{"compound": "wurtzite zinc oxide", "system": "F(O)-V(Zn), charge +1, spin 1, about Cs symmetry, nucleus: Zn with 4 O at 1.94 to 2.00 Å, 2.0 Å from the atom with the most spin, mean of 2 alike", "method": "PBEsol on HSE06 geometries", "⁶⁷Zn electric quadrupole coupling e²qQ/h [MHz]": 11.4, "spin density integrated over the atom's Voronoi cell [electrons]": 0.016}